1. monoclinic ZrO2 in P21/c, Ta on Zr's site, charge 0, spin 1/2, about C1 symmetry, nucleus: Ta with 7 O at 2.01 to 2.23 Å, part of the defect and with the most spin: HSE06 hybrid DFT (remark: transition-metal guests' couplings missed their lab check; much of the isotropic part may be the PAW potential's error; the PAW potential made test molecules' isotropic parts too large; the orbital term is left out, and may be large; the isotropic part lacks core polarization; in a test radical the isotropic part was over 25% off the all-electron value) smallest-magnitude principal value of the ¹⁸¹Ta hyperfine coupling tensor -288 MHz, tantalum-181 hyperfine A-tensor principal value of intermediate magnitude -503 MHz, principal ¹⁸¹Ta hyperfine coupling constant (largest in magnitude) -545 MHz
2. monoclinic HfO2, complex formed by a Mg atom occupying a Hf lattice site and a Ta atom occupying a Hf lattice site, charge 0, spin 1/2, about C1 symmetry, nucleus: Ta with 7 O at 1.88 to 2.27 Å, part of the defect, 3.72 Å from the atom with the most spin: HSE06 hybrid DFT (remark: transition-metal guests' couplings missed their lab check; this charge is never the stable one; the PAW potential made test molecules' isotropic parts too large; the isotropic part lacks core polarization; in a test radical the isotropic part was over 25% off the all-electron value) smallest-magnitude principal value of the ¹⁸¹Ta hyperfine coupling tensor -0.94 MHz, tantalum-181 hyperfine A-tensor principal value of intermediate magnitude -1.10 MHz, principal ¹⁸¹Ta hyperfine coupling constant (largest in magnitude) -1.33 MHz